compound	space group	experimental value	method	result
Cs2H6IrNa	P-3m1	-	r²SCAN shifted to the HSE06 gap	real part of the refractive index at 589 nm with the electric field perpendicular to c 1.79; index of refraction along c at a wavelength of 589 nm 1.77
Ga3Rh2Y3	Cmcm	-	r²SCAN	ωp 2.81 eV; root mean square (RMS) electron velocity on the Fermi surface 3.36 ×10⁵ m/s; bulk resistivity × electron mean free path 22.6 ×10⁻¹⁶ Ω m²; smallest intraband plasma frequency 1.90 eV; plasma frequency along the direction where it is highest 3.81 eV; ρλ product along the best axis 12.8 ×10⁻¹⁶ Ω m²
Mg2Ni12P7	P-6	-	r²SCAN	R(450 nm) 42 %; R(550 nm) 50 %; R(633 nm) 52 %; R(650 nm) 53 %
PdSi3Y3	C2/m	-	r²SCAN	CIE L* 72; a* value 0.00; b* value 0.00; C*ab 0.00
SSe3Sn3	P2_1/m	-	r²SCAN+rVV10	electron occupation of the 5s subshell per tin atom 1.6; normalized first moment of the occupied Sn 5s projected density of states about EF -6.63 eV; electron occupation of the 5p subshell per tin atom 1.9; electron occupation of the 4p subshell per selenium atom 4.5; normalized first moment of the occupied Se 4p projected density of states about EF -3.01 eV; electron occupation of the 3p subshell per sulfur atom 4.6
Au6GeMg5	Cmmm	-	r²SCAN	ΔEf -0.5 eV per atom
Ag4CdGe2S7	Cc	-	r²SCAN	modulus of rigidity (G) 14.8 GPa; E-modulus 40.6 GPa; lateral contraction ratio ν 0.37; crystallographic density Dx 4.78 g/cm3; incompressibility K 52.5 GPa; Ranganathan–Ostoja-Starzewski anisotropy index 0.29
Sr2Pt9Al16	Immm	-	r²SCAN	closest Pt–Al contact distance 2.50 Å; closest Sr–Al contact distance 3.34 Å
Cu2FS	Imma	-	r²SCAN	Cu-3d N(EF) per eV per Cu atom 0.48; S-3p N(EF) per eV per S atom 0.63; F-2p N(EF) per eV per F atom 0.11
NiSO4	Pmn21	-	r²SCAN+U	K/G 1.71; P-wave velocity VP 6.42 km/s; S-wave velocity VS 3.68 km/s; average sound velocity 4.08 km/s; Debye temperature 556 K; minimum lattice thermal conductivity 1.6 W/m-K
C14H18CuIN4S2	C2/c	-	r²SCAN+rVV10	effective electron mass in the c direction 10 m₀; me* along b 15 m₀
BaMoO4	C2/m	BaMoO4 (I41/a): formation enthalpy = -1548 kJ/mol, or -2.674 eV/atom	r²SCAN	ΔEf -2.7 eV per atom